First-principles data

optB88-vdW//r²SCAN+rVV10 gives dimethylbis(methylcyclopentadienyl)hafnium adsorbed on clean W(110) surface (in-plane cell area 1.13 nm²) (remark: not checked against measurements; crowded by its periodic images; the adsorbed molecule has a nearly broken bond) an adsorption energy for molecular (undissociated) adsorption, negative if favorable of -1.90 eV.
r²SCAN+rVV10 gives a single Pt adatom on Pt(100) (remark: this method missed its lab check on metal adatoms) an adatom binding energy relative to the free atom (negative = bound) of -5.716 eV.
PBE0-D3(BJ)//ωB97X-D3(BJ) gives the gas-phase dissociative electron attachment e⁻ + Si(CH2Ph)Cl3 → Si(CH2Ph)Cl2 + Cl⁻ (remark: not checked against measurements) a thermodynamic energy threshold E_thr at 0 K of 1.14 eV.
DFT (r2SCAN) predicts that bismuth impurity at the CSL Σ9 (221)[1-10] symmetric tilt boundary in fcc aluminum (Al substitutional site, 1.8 Å off the boundary plane, 1 solute/0.96 nm²) (remark: this method missed its lab check) has a ΔE_seg (bulk Al substitutional reference, negative = exothermic segregation) of -0.72 eV.
HSE06 on r²SCAN geometries gives an O atom (bonded to 1 In and 2 Ga; 3.04 Å from the defect) at interstitial H (charge -1; as a hydroxyl; nearest metals Ga at 2.4 Å, Ga at 2.4 Å, In at 2.5 Å, In at 2.6 Å and Ga at 3.0 Å) in amorphous In-Ga oxide (In:Ga = 1:5) (remark: such values missed their lab check; a learned potential made the glass; metals trap two of the electrons, and in HSE06 such forms are almost never as stable as charge +1) a ¹⁷O quadrupolar coupling constant C_Q of 6.35 MHz.
DFT (r2SCAN) gives N segregated to the (21-31) twin boundary of hcp Ru (A = 0.93 nm² per solute) (remark: only its sign was checked against measurements; the host has moments that may be an artifact) a Rice-Wang change in cleavage work per impurity atom (negative when embrittling), impurity at its minimum-energy site on either cleaved surface of -1.19 eV and a change in the Griffith work of interfacial separation due to the solute (most stable site on either fracture surface) of -0.20 J/m^2.
rev-vdW-DF2 gives Al(C₂H₅)I₂* dissociation to Al(C₂H₅)I* + I* on the (110) face of the γ phase of TiAl, Al-terminated (remark: this method missed its lab check) an Ea from the adsorbed reactant of 0.02 eV and a transition-state level on the energy profile, with the gas-phase reactant as zero of -1.95 eV.
optB88-vdW//r²SCAN+rVV10 gives CF3COOH adsorbed on clean Cu(111) surface (in-plane cell area 0.88 nm²) (remark: not checked against measurements) an adsorption energy for molecular (undissociated) adsorption, negative if favorable of -0.46 eV.
PBE0-D3(BJ)/SMD//B3LYP-D4 with no outer waters gives the aqueous conversion of [TiO(C4H6O6)(H2O)4]²⁺ (distorted octahedral, singlet, ligand bound by 1 carboxyl O, protonated at alcohol O ×2 and carboxyl O ×2) to [Ti(C4H5O6)(OH)(H2O)3]²⁺ (octahedral, singlet, ligand bound by 1 alcohol O and 1 carboxyl O, protonated at alcohol O and carboxyl O ×2) (balanced by liquid water; ligand, in any protonation state: L-tartrate) (remark: not checked against measurements) a standard Gibbs energy change (ΔG°, 25 °C) of -14.8 kJ mol⁻¹.
scalar-relativistic r²SCAN predicts that a free pair of neutral cesium and hafnium atoms (best candidate found for the electronic ground state) has a gap from the lowest to the next electron configuration found with the atoms 2.2 Å apart of 0.44 eV, a gap from the lowest to the next electron configuration found with the atoms 2.4 Å apart of 0.29 eV, a gap from the lowest to the next electron configuration found with the atoms 2.6 Å apart of 0.23 eV, a gap from the lowest to the next electron configuration found with the atoms 2.8 Å apart of 0.23 eV and a gap from the lowest to the next electron configuration found with the atoms 3 Å apart of 0.25 eV.
transition-state theory on rev-vdW-DF2//r²SCAN+rVV10 predicts that Mo(CO)6 adsorbed on a full inhibitor layer of trimethoxy(phenyl)silane (bound by SiPh(OMe)3 → SiC9H13O3* + ½ H2; 1.3 per nm²) on clean Mo(110) surface (in-plane cell area 1.54 nm²) (remark: not checked against measurements; with estimated vibrations) has a base-10 logarithm of the rate constant for desorption of the intact molecule in s⁻¹ at 150 °C of 12.1.
ωB97X-D3(BJ) gives gaseous ZnMe(dmae) (name: (2-dimethylaminoethoxo)(methyl)zinc) a vibrational zero-point energy of 4.928 eV.